According to HSE06, hexagonal Cs<sub>2</sub>SnGe<sub>3</sub>O<sub>9</sub> (P6<sub>3</sub>/m) has a calculated lowest direct bandgap of 4.86 eV, a mass density of 5.05 g/cc and a decomposition energy ΔE<sub>d</sub> (compound minus competing phases) of -41 meV per atom.
According to r²SCAN, Pt2Si3 (P63/mmc) has a magnetic moment per atom of 0.00 μB/atom.
At the r²SCAN level, monoclinic CuMgInTe<sub>3</sub> (Cm) shows a magnetic moment per atom of 0.00 μB/atom.
According to r²SCAN, Ca2AuN (No. 63) has a magnetic moment per atom of 0.00 μB/atom.
At the PBEsol level, hexagonal TiCrC<sub>2</sub> (P6<sub>3</sub>/mmc) shows a bulk modulus of 315 GPa.
According to r2SCAN+rVV10, a (111)-oriented surface of cubic Ho<sub>3</sub>ScO<sub>6</sub> (Ia-3) has a surface formation energy of 1.28 J m⁻².
According to r²SCAN, monoclinic Be<sub>2</sub>GeSiN<sub>4</sub> (Pc) has a bulk modulus of 222 GPa.
According to r2SCAN+rVV10, monoclinic Ca<sub>2</sub>P<sub>2</sub>S<sub>6</sub> (P2<sub>1</sub>/c) has a mass density of 2.56 g/cc, a decomposition energy ΔE<sub>d</sub> (compound minus competing phases) of -139 meV per atom and a cohesive energy per atom of 4.26 eV/atom.